Computed values

With PBEsol0, we obtain for A-type Y2O3 [P-3m1] (-3.6% uniaxial strain along [1-100]) a theoretical VBM–CBM gap of 6.45 eV. When unstrained Y2O3 (Ia-3) is measured, the band gap is 5.7 eV.

With r²SCAN+rVV10, we obtain for tetragonal Ca2HfS2Se2 [I4/mmm] a theoretical VBM–CBM gap of 0.45 eV.

With DD-r²SCANH, we obtain for triclinic CdClI [P-1] a theoretical VBM–CBM gap of 4.40 eV.

Calculations on Si5Ge2Sn3 [Imm2] with LDA (VWN) yield a theoretical VBM–CBM gap of 0.00 eV.

Calculations on ZrNb3Co [R3m] with HSE06 hybrid DFT yield a theoretical VBM–CBM gap of 0.00 eV.

With HSEsol, we obtain for SbN3 [R3] a theoretical VBM–CBM gap of 1.19 eV.

Calculations on rhombohedral LiRuSe3 [R-3] with HSE03 yield a theoretical VBM–CBM gap of 0.00 eV.

With r2SCAN meta-GGA, we obtain for BaPbScNbO6 [R3] a theoretical VBM–CBM gap of 3.24 eV.